First-principles data

Mo1 N2 W2 Zr1 in #99, (110) slab, 8.5 Å slab
functional: r2SCAN+rVV10
near-Fermi-level density of states (DOS, window half-width ≈ 0.2 eV): 0.607 states/eV per atom